{"compound": "Si5GeN8", "space_group": "Pm, No. 6", "system": "+3% isotropic strain within the (001) plane", "method": "GLLB-SC", "conduction-band effective mass [mₑ]": 0.40}
{"compound": "Mn2ZrTiO6", "space_group": "R3", "method": "DFT (LDA)", "remark": "not the ground state", "conduction-band effective mass [mₑ]": 2.11}
{"compound": "Rb2TaNbO6", "space_group": "Pmm2, No. 25", "method": "DFT-PBE", "conduction-band effective mass [mₑ]": 0.55}
{"compound": "GeSi3O8", "space_group": "Cmmm, No. 65", "method": "DFT-r2SCAN", "conduction-band effective mass [mₑ]": 0.42}
{"compound": "Y2TaNbO8", "space_group": "C2, No. 5", "system": "under biaxial strain of +2% in the (001) plane, other dimensions fixed", "method": "DFT-PBE", "remark": "doubtful", "conduction-band effective mass [mₑ]": 3.09}
{"compound": "AlB3N2P2", "space_group": "Imm2, No. 44", "method": "GFN1-xTB (tight binding)", "remark": "doubtful: it relaxed to a cell whose proportions differ from the given one's by over 8%", "conduction-band effective mass [mₑ]": 1.36}
{"compound": "Ca2SnTiO6", "space_group": "P4/mmm", "method": "AM05+U", "remark": "doubtful", "conduction-band effective mass [mₑ]": 0.72}
{"compound": "YLaSiGeO7", "space_group": "P1", "system": "+2.4% biaxial strain in the (010) plane", "method": "DFT-PBEsol", "conduction-band effective mass [mₑ]": 0.50}
{"compound": "ScSi2TaO8", "space_group": "I-4m2, No. 119", "system": "+1% uniaxial deformation along [001]", "method": "DFT-PBE", "conduction-band effective mass [mₑ]": 1.76}
{"compound": "LiZnP", "space_group": "F-43m", "system": "+2.25% uniaxial strain along [110]", "method": "WC", "conduction-band effective mass [mₑ]": 0.33}
{"compound": "4H-Si", "system": "+1% isotropic strain within the (11-20) plane", "method": "rSCAN", "conduction-band effective mass [mₑ]": 0.31, "measured": "unstrained Si (phase not stated): electron mass = 0.19 m_e (lowest value of the anisotropic mass)"}
{"compound": "InScO3", "space_group": "P3m1, No. 156", "method": "mBJ", "conduction-band effective mass [mₑ]": 0.52}
{"compound": "InGaAl2N4", "space_group": "P-4m2, No. 115", "method": "DFT-r2SCAN", "conduction-band effective mass [mₑ]": 0.23}
{"compound": "LaBiLu2O6", "space_group": "P-3m1, No. 164", "method": "DFT-r2SCAN", "conduction-band effective mass [mₑ]": 0.54}
{"compound": "Ba2ZrPbO6", "space_group": "I4/m", "method": "DFT-PBEsol", "conduction-band effective mass [mₑ]": 0.37}
{"compound": "AuAsO2", "space_group": "R-3m, No. 166", "method": "DFT-PBE", "conduction-band effective mass [mₑ]": 0.41}
{"compound": "Al3B5N8", "space_group": "Pmm2", "system": "at 6 GPa", "method": "DFT-r2SCAN", "remark": "doubtful", "conduction-band effective mass [mₑ]": 0.66}
{"compound": "Mg4SnGeSi2O12", "space_group": "P1, No. 1", "system": "+2% isotropic strain within the (100) plane", "method": "DFT-PBEsol", "conduction-band effective mass [mₑ]": 0.47}
{"compound": "GaAlO3", "space_group": "R3m, No. 160", "system": "-1.6% isotropic strain within the (11-20) plane", "method": "TASK", "conduction-band effective mass [mₑ]": 0.35}
{"compound": "ZnSiN2", "space_group": "P21/c, No. 14", "method": "DFT (LDA)", "conduction-band effective mass [mₑ]": 0.39}
{"compound": "anatase (TiO2)", "system": "under biaxial strain of -3% in the (100) plane, other dimensions fixed", "method": "DFT-r2SCAN", "conduction-band effective mass [mₑ]": 0.57, "measured": "unstrained TiO2 (anatase, I41/amd): electron mass = 1 m_e (single crystal)"}
{"compound": "ScGe2SbS5", "system": "freestanding sheet, +0.5% in-plane biaxial strain", "method": "DFT-PBEsol", "conduction-band effective mass [mₑ]": 2.56}
{"compound": "Sc2TaNbO8", "space_group": "C2, No. 5", "method": "DFT-PBE", "conduction-band effective mass [mₑ]": 2.38}
{"compound": "SiSe2", "space_group": "I-42d", "system": "on the lattice of SiS2", "method": "DFT-PBEsol", "conduction-band effective mass [mₑ]": 0.38}